Computed values

monoclinic Pd2PSb2I (P2_1) by r2SCAN meta-GGA => D(E) averaged from about 0.4 eV below to about 0.4 eV above E_F 0.376 states/eV per atom
trigonal BAlP2 (P3m1) by MS2 => hole effective mass (harmonic mean over directions) 0.431 m₀
Cu2O (Pn-3m) by r2SCANh => calculated E_g^dir 1.683 eV [experiment: band gap 2.17 eV (300 K, direct)]
orthorhombic LiBiI4 (Imma) by r2SCAN meta-GGA => atomic volume 39.2 Å^3/atom
cubic LuYOsAu (F-43m) by r2SCAN meta-GGA => ΔE_f -0.55 eV per atom
rhombohedral AgLiCl2 (R-3m) by PBE+D3 => lowest Γ-point phonon frequency excluding acoustic modes (imaginary reported as negative) 72.16 cm^-1
monoclinic InAl5PAs5 (Cm) by r2SCAN meta-GGA => ΔE_f -0.59 eV per atom
orthorhombic Sn2GeSiO8 (Cmm2) by PBE+D3(BJ) => hole effective mass (harmonic mean over directions) 1.646 m₀
HfGeSi4N8 (I-4), +0.5% uniaxial strain along [001] by DFT (PBEsol) => m_e* 0.51 m₀
rhombohedral ScInAl2O6 (R3), +2% biaxial strain parallel to (11-20) by HSE06 hybrid DFT => calculated E_g^dir 5.202 eV
rhombohedral ordered Sn0.25Si0.25Ge0.5 (R3m), +0.8% biaxial strain parallel to (0001) by DFT-LDA => strain perpendicular to the (0001) plane -0.350 %
rock-salt VC, -2% biaxial strain parallel to (001) by DFT (PBEsol) => calculated band gap 0.00 eV [experiment: unstrained VC (NaCl type, Fm-3m): band gap 0 eV (a metal, no gap)]
monoclinic Ga6P5As (Cm) by PET-OMAD-S (machine-learned potential) => bulk elastic modulus 75 GPa
orthorhombic TiNiGe (Pnma), -1.2% biaxial strain parallel to (010) by BLYP => atomic volume 14.5 Å^3/atom
orthorhombic AuCuIn8 (C222) by DFT (PBEsol) => ΔE_f -0.06 eV per atom
monoclinic Co3Ni5Si3Ge (Pm) by GFN1-xTB (tight binding) => lowest Γ-point phonon frequency excluding acoustic modes (imaginary reported as negative) 59.58 cm^-1